DFT results

According to G₀W₀@r2SCAN (with r2SCAN's spin-orbit coupling added), NaSbP2Se6 (space group #4) has a calculated minimum direct band gap (G0W0+SOC) of 2.75 eV and a calculated difference between the direct and fundamental band gaps (G0W0+SOC) of 0.10 eV.

At the G₀W₀@r2SCAN (with r2SCAN's spin-orbit coupling added) level, Na2SnTeO6 (space group #14) shows a calculated minimum direct band gap (G0W0+SOC) of 3.67 eV and a calculated difference between the direct and fundamental band gaps (G0W0+SOC) of 0.00 eV.

According to G₀W₀@r2SCAN (with r2SCAN's spin-orbit coupling added), TlAlO2 (space group Fd-3m) has a calculated minimum direct band gap (G0W0+SOC) of 3.30 eV and a calculated difference between the direct and fundamental band gaps (G0W0+SOC) of 0.00 eV.

According to G₀W₀@r2SCAN (with r2SCAN's spin-orbit coupling added), demicheleite-(Cl) (bismuth sulfide chloride) has a calculated minimum direct band gap (G0W0+SOC) of 2.25 eV and a calculated difference between the direct and fundamental band gaps (G0W0+SOC) of 0.09 eV.

According to G₀W₀@r2SCAN (with r2SCAN's spin-orbit coupling added), NaLiTe (space group #62) has a calculated minimum direct band gap (G0W0+SOC) of 3.97 eV and a calculated difference between the direct and fundamental band gaps (G0W0+SOC) of 0.00 eV.

At the G₀W₀@r2SCAN (with r2SCAN's spin-orbit coupling added) level, KLiHgS2 (space group #119) shows a calculated minimum direct band gap (G0W0+SOC) of 2.36 eV and a calculated difference between the direct and fundamental band gaps (G0W0+SOC) of 0.00 eV.

According to G₀W₀@r2SCAN (with r2SCAN's spin-orbit coupling added), TlGaS3 (space group #36) has a calculated minimum direct band gap (G0W0+SOC) of 1.50 eV and a calculated difference between the direct and fundamental band gaps (G0W0+SOC) of 0.08 eV.

According to G₀W₀@r2SCAN (with r2SCAN's spin-orbit coupling added), ordered CaI0.75Cl1.25 (space group #146) has a calculated minimum direct band gap (G0W0+SOC) of 6.60 eV and a calculated difference between the direct and fundamental band gaps (G0W0+SOC) of 0.00 eV.

According to G₀W₀@r2SCAN (with r2SCAN's spin-orbit coupling added), K2LiNbO4 (space group C2/m) has a calculated minimum direct band gap (G0W0+SOC) of 6.78 eV and a calculated difference between the direct and fundamental band gaps (G0W0+SOC) of 0.00 eV.

At the G₀W₀@r2SCAN (with r2SCAN's spin-orbit coupling added) level, LaBiNb2O8 (space group #5) shows a calculated minimum direct band gap (G0W0+SOC) of 4.31 eV and a calculated difference between the direct and fundamental band gaps (G0W0+SOC) of 0.12 eV.

According to G₀W₀@r2SCAN (with r2SCAN's spin-orbit coupling added), Tl2SiSe3 (space group #2) has a calculated minimum direct band gap (G0W0+SOC) of 2.59 eV and a calculated difference between the direct and fundamental band gaps (G0W0+SOC) of 0.10 eV.

At the G₀W₀@r2SCAN (with r2SCAN's spin-orbit coupling added) level, Ca3Ga2N4 (space group C2/c) shows a calculated minimum direct band gap (G0W0+SOC) of 3.48 eV and a calculated difference between the direct and fundamental band gaps (G0W0+SOC) of 0.00 eV.

According to G₀W₀@r2SCAN (with r2SCAN's spin-orbit coupling added), RbCl3 (space group #58) has a calculated minimum direct band gap (G0W0+SOC) of 5.77 eV and a calculated difference between the direct and fundamental band gaps (G0W0+SOC) of 0.18 eV.

According to G₀W₀@r2SCAN (with r2SCAN's spin-orbit coupling added), Cd3(BO3)2 (space group Pnnm) has a calculated minimum direct band gap (G0W0+SOC) of 3.85 eV and a calculated difference between the direct and fundamental band gaps (G0W0+SOC) of 0.00 eV.

At the G₀W₀@r2SCAN (with r2SCAN's spin-orbit coupling added) level, NaBaBiF6 (space group #143) shows a calculated minimum direct band gap (G0W0+SOC) of 7.69 eV and a calculated difference between the direct and fundamental band gaps (G0W0+SOC) of 0.35 eV.

According to G₀W₀@r2SCAN (with r2SCAN's spin-orbit coupling added), Cd2P3Cl (space group #15) has a calculated minimum direct band gap (G0W0+SOC) of 2.54 eV and a calculated difference between the direct and fundamental band gaps (G0W0+SOC) of 0.45 eV.

According to G₀W₀@r2SCAN (with r2SCAN's spin-orbit coupling added), Ba2NF (space group #166) has a calculated minimum direct band gap (G0W0+SOC) of 2.07 eV and a calculated difference between the direct and fundamental band gaps (G0W0+SOC) of 0.00 eV.

According to G₀W₀@r2SCAN (with r2SCAN's spin-orbit coupling added), YAuO2 (space group #166) has a calculated minimum direct band gap (G0W0+SOC) of 3.90 eV and a calculated difference between the direct and fundamental band gaps (G0W0+SOC) of 0.00 eV.

According to G₀W₀@r2SCAN (with r2SCAN's spin-orbit coupling added), cotunnite-type SrH2 (space group Pnma) has a calculated minimum direct band gap (G0W0+SOC) of 6.12 eV and a calculated difference between the direct and fundamental band gaps (G0W0+SOC) of 0.79 eV.

At the G₀W₀@r2SCAN (with r2SCAN's spin-orbit coupling added) level, RbPbF3 (rubidium lead fluoride) (space group #161) shows a calculated minimum direct band gap (G0W0+SOC) of 6.30 eV and a calculated difference between the direct and fundamental band gaps (G0W0+SOC) of 0.05 eV.

According to G₀W₀@r2SCAN (with r2SCAN's spin-orbit coupling added), Te2SeO7 (space group #31) has a calculated minimum direct band gap (G0W0+SOC) of 5.30 eV and a calculated difference between the direct and fundamental band gaps (G0W0+SOC) of 0.12 eV.

According to G₀W₀@r2SCAN (with r2SCAN's spin-orbit coupling added), CdSb4Se7 (space group #164) has a calculated minimum direct band gap (G0W0+SOC) of 0.42 eV and a calculated difference between the direct and fundamental band gaps (G0W0+SOC) of 0.00 eV.

At the G₀W₀@r2SCAN (with r2SCAN's spin-orbit coupling added) level, BaAl2Te4 (space group #125) shows a calculated minimum direct band gap (G0W0+SOC) of 2.64 eV and a calculated difference between the direct and fundamental band gaps (G0W0+SOC) of 0.00 eV.

According to G₀W₀@r2SCAN (with r2SCAN's spin-orbit coupling added), CsSnI2Cl (space group #62) has a calculated minimum direct band gap (G0W0+SOC) of 1.25 eV and a calculated difference between the direct and fundamental band gaps (G0W0+SOC) of 0.00 eV.